Calculated properties

Formula, Space group, Case, Functional, Remark, Enthalpy of solution from the pure element [eV]
FePd₂Se₂, #72, dilute-limit Ni incorporation, r²SCAN, it replaces Fe; with a chemical potential of -0.19 eV for the replaced atom, -0.28